Calculated properties

[DFT-r2SCAN] Mg2Rh4AlGe in P4/mmm: mean Bader charge on magnesium atoms = 1.61 e, mean Bader charge on rhodium atoms = -1.33 e, mean Bader charge on aluminum atoms = 1.89 e, mean Bader charge on germanium atoms = 0.22 e
[r²SCAN+rVV10] InSiSe3 in C2/m: mean Bader charge on indium atoms = 0.89 e, mean Bader charge on silicon atoms = 2.09 e, mean Bader charge on selenium atoms = -0.99 e
[DFT-r2SCAN] Ba2NdRuO6 in Fm-3m: mean Bader charge on barium atoms = 1.59 e, mean Bader charge on neodymium atoms = 2.14 e, mean Bader charge on ruthenium atoms = 2.16 e, mean Bader charge on oxygen atoms = -1.25 e
[r²SCAN+rVV10] Ag3Te2Cl in P-1: mean Bader charge on silver atoms = 0.28 e, mean Bader charge on tellurium atoms = -0.12 e, mean Bader charge on chlorine atoms = -0.61 e
[DFT-r2SCAN] Ag2RuO4 in Pnma: mean Bader charge on silver atoms = 0.76 e, mean Bader charge on ruthenium atoms = 2.12 e, mean Bader charge on oxygen atoms = -0.91 e
[DFT-r2SCAN] Ba3MgIn2 in P4/mmm: mean Bader charge on barium atoms = 1.06 e, mean Bader charge on magnesium atoms = -0.75 e, mean Bader charge on indium atoms = -1.21 e
[r²SCAN+U] MgCrV(PO4)2F2 in P1: mean Bader charge on magnesium atoms = 1.78 e, mean Bader charge on chromium atoms = 2.03 e, mean Bader charge on vanadium atoms = 2.06 e, mean Bader charge on phosphorus atoms = 3.89 e, mean Bader charge on oxygen atoms = -1.52 e, mean Bader charge on fluorine atoms = -0.76 e
[DFT-r2SCAN] ZrRuPtIn in F-43m: mean Bader charge on zirconium atoms = 1.73 e, mean Bader charge on ruthenium atoms = -0.83 e, mean Bader charge on platinum atoms = -1.43 e, mean Bader charge on indium atoms = 0.53 e
[DFT-r2SCAN] Mg4PtCu2 in R-3m: mean Bader charge on magnesium atoms = 1.52 e, mean Bader charge on platinum atoms = -2.56 e, mean Bader charge on copper atoms = -1.75 e
[DFT-r2SCAN] Y4PtPSe2 in P2/m: mean Bader charge on yttrium atoms = 1.80 e, mean Bader charge on platinum atoms = -2.19 e, mean Bader charge on phosphorus atoms = -2.01 e, mean Bader charge on selenium atoms = -1.50 e
[DFT-r2SCAN] Nb3Mn in Immm: mean Bader charge on niobium atoms = 0.13 e, mean Bader charge on manganese atoms = -0.40 e
[r²SCAN+U+rVV10] Rb3Mn2PdCl9 in P-3m1: mean Bader charge on rubidium atoms = 0.88 e, mean Bader charge on manganese atoms = 1.47 e, mean Bader charge on palladium atoms = 0.85 e, mean Bader charge on chlorine atoms = -0.72 e
[DFT-r2SCAN] NiSbF in Pmmn: mean Bader charge on nickel atoms = 0.12 e, mean Bader charge on antimony atoms = 0.60 e, mean Bader charge on fluorine atoms = -0.72 e
[DFT-r2SCAN] MgNiRhZn in F-43m: mean Bader charge on magnesium atoms = 1.59 e, mean Bader charge on nickel atoms = -0.53 e, mean Bader charge on rhodium atoms = -1.22 e, mean Bader charge on zinc atoms = 0.16 e
[DFT-r2SCAN] MgNi4Al3 in P4/mmm: mean Bader charge on magnesium atoms = 1.56 e, mean Bader charge on nickel atoms = -1.81 e, mean Bader charge on aluminum atoms = 1.89 e
[r²SCAN+rVV10] LaSb3S6 in P2_1/m: mean Bader charge on lanthanum atoms = 1.90 e, mean Bader charge on antimony atoms = 1.28 e, mean Bader charge on sulfur atoms = -0.96 e